single molybdenum adatom at the B-type step edge, with its triangular microfacet, on iridium (111) / r²SCAN+rVV10 (remark: the program warned about an electronic state) / ΔE(terrace → step foot): -0.982 eV
Cu/Cu(111), single adatom at a B-type step with alternating Cu and Ni edge atoms / RPBE (remark: the added element's arrangement is assumed) / ΔE(terrace → step foot): -0.598 eV
a single Ru adatom at an A step (with a square microfacet) of Rh(111) / RPBE (remark: functionals disagree on its spin) / ΔE(terrace → step foot): -1.063 eV
single Mo adatom at a close-packed step on Mo(110) with Ag in every other edge site / RPBE (remark: the adatom is metastable, as it's lower once it enters or rearranges the surface; the added element's arrangement is assumed) / ΔE(terrace → step foot): -0.527 eV
Ru monomer at an A step (square microfacet) on Ru(0001), with Zn at every third edge site / r²SCAN+rVV10 (remark: the adatom is metastable, as it's lower once it enters or rearranges the surface; the slab's magnetism may be an artefact; the added element's arrangement is assumed) / ΔE(terrace → step foot): -1.147 eV
single Rh adatom at a close-packed step on vicinal W(110) / RPBE / ΔE(terrace → step foot): -0.02 eV